DFT results

formula  symmetry  theory  result
AsBi2P3  Cm  r2SCAN+D3(BJ)  mean P–neighbor distance (3 nearest neighbors) 2.418 Å; mean Bi–neighbor distance (3 nearest neighbors) 2.699 Å
Pd$_{2}$Rb$_{4}$As$_{3}$P  Pm  r2SCAN meta-GGA  mean P–neighbor distance (3 nearest neighbors) 2.350 Å; mean As–neighbor distance (3 nearest neighbors) 2.472 Å
Sn$_{6}$AsP$_{5}$  Cm  r2SCAN+rVV10  mean P–neighbor distance (3 nearest neighbors) 2.556 Å; mean As–neighbor distance (3 nearest neighbors) 2.645 Å
Sn$_{3}$As$_{2}$P  C2/m  r2SCAN+rVV10  mean P–neighbor distance (3 nearest neighbors) 2.558 Å; mean As–neighbor distance (3 nearest neighbors) 2.650 Å